crystal & space group & functional & absorption of a small sphere in water (400 to 700 nm) [μm²/μm³] & absorption of a small sphere in water (700 to 1350 nm) [μm²/μm³] \\
\hline
Sr2CaGeN & P4/mmm & r2SCAN+rVV10 & 9.3 & 16 \\
NbWMo$_2$B$_4$ & No. 38 & r2SCAN & 15 & 4.4 \\
Cr$_2$B$_3$ & No. 63 & r2SCAN & 15 & 4.6 \\
Pd$_4$CuIn & No. 12 & r2SCAN & 21 & 5.4 \\
SrCoGe$_2$ & No. 166 & r2SCAN & 21 & 7.3 \\
CaYPt2P2 & P-3m1 & r2SCAN & 25 & 6.5 \\
Pd$_{12}$Al$_3$Bi & No. 123 & r2SCAN & 12 & 3.5 \\
Y$_2$AgAu$_3$Zn$_4$ & No. 115 & r2SCAN & 32 & 3.1 \\
RhPdGaAl & No. 99 & r2SCAN & 22 & 7.7 \\
Ag$_2$InSnTe$_4$ & No. 121 & r2SCAN+rVV10 & 6.9 & 6.5 \\
HfNb$_2$C$_3$ & No. 71 & r2SCAN & 16 & 9.0 \\
Hf$_3$Co$_2$Rh & No. 65 & r2SCAN & 12 & 7.7 \\
Ti$_3$WMn$_2$ & No. 123 & r2SCAN & 14 & 5.2 \\
BaCaSb4 & Pm & r2SCAN+rVV10 & 11 & 3.2 \\
Ba$_2$RhPt$_3$Ge$_4$ & No. 115 & r2SCAN & 26 & 5.3 \\
Y$_3$In$_2$Al & No. 65 & r2SCAN & 13 & 3.3 \\
Ti10Ge3Si3 & P-62m & r2SCAN & 16 & 4.3 \\
LaSc$_5$Sb$_6$ & No. 12 & r2SCAN+rVV10 & 13 & 4.5 \\
Y4NiPt3 & Pmm2 & r2SCAN & 19 & 6.3 \\
FePd$_2$Au$_2$ & No. 139 & r2SCAN & 18 & 3.6 \\
Pd6GeSi2 & P-62m & r2SCAN & 14 & 6.0 \\
Ti3Rh4Cu & P4/mmm & r2SCAN & 8.1 & 4.3 \\
ScPd$_2$AuZn$_2$ & No. 164 & r2SCAN & 24 & 4.5 \\
Ba$_6$Au$_2$Zn & No. 69 & r2SCAN+rVV10 & 39 & 7.4 \\
Sc$_3$Pt$_2$Si$_4$ & No. 12 & r2SCAN & 16 & 5.1 \\
Cu8Sn & I4/mmm & r2SCAN & 26 & 1.1 \\
CaNiAuSi$_2$ & No. 119 & r2SCAN & 21 & 7.7 \\
CrFeAs & No. 189 & r2SCAN & 13 & 4.8 \\
IrAu$_2$Zn$_3$ & No. 65 & r2SCAN & 21 & 4.2 \\
Mg$_3$Ga$_2$ & No. 167 & r2SCAN & 5.9 & 3.6 \\
Y3SbAs2 & Immm & r2SCAN+rVV10 & 12 & 4.3 \\
CaMg9Pt2 & I41/amd & r2SCAN & 22 & 3.0 \\